Simulation summary

Compound; Space group; Functional; Result
Nd₄SmTbTa₂N₈; C2/m; DFT-r2SCAN; bulk modulus B 172 GPa
Cd14GeTe16; I-42m; r2SCAN+rVV10; "crystallographic density D_x 5.72 g cm⁻³; formation energy ΔE_cp relative to the most competing phases 7 meV per atom; E_coh 2.49 eV atom⁻¹"
Zr₉Be₈PbSi₈Bi; P3m1; DFT-PBEsol; "modulus of rigidity 82 GPa; Young's modulus E 201 GPa"
Sr₇LaIr₄Ta₄O₂₄; P1; DFT-r2SCAN; V/N 12.7 Å³/atom